We ran GGA-PBEsol on SrZrNi4P4 (strontium zirconium nickel phosphide) (C2/m, #12) and found that its distance from strontium to the closest atom in its first coordination shell is 2.969 Å and its longest Sr bond length in the first coordination shell is 3.055 Å.
When BaSrTi2O6 (BST 50/50) (Pm, #6) is calculated with GGA-PBEsol, the distance from strontium to the closest atom in its first coordination shell is 2.669 Å and the longest Sr bond length in the first coordination shell is 2.850 Å.
We ran GGA-PBEsol on the Sr-Zr-Co-Ni compound Sr3Zr3Co2Ni2 (Cm, #8) and found that its distance from strontium to the closest atom in its first coordination shell is 2.913 Å and its longest Sr bond length in the first coordination shell is 3.253 Å.
When SrTiO3 (strontium titanium oxide) (P4mm, #99) (+1.6% biaxial strain in the (001) plane) is calculated with GGA-PBEsol (remark: doubtful), the distance from strontium to the closest atom in its first coordination shell is 2.749 Å.
We ran GGA-PBEsol on Ge1 O5 Sr1 Ti1 (P21/c, #14) and found that its distance from strontium to the closest atom in its first coordination shell is 2.440 Å and its longest Sr bond length in the first coordination shell is 2.617 Å.
We ran GGA-PBEsol on ordered SrGa1.5Al2.5 (P2, #3) and found that its distance from strontium to the closest atom in its first coordination shell is 3.311 Å and its longest Sr bond length in the first coordination shell is 3.582 Å.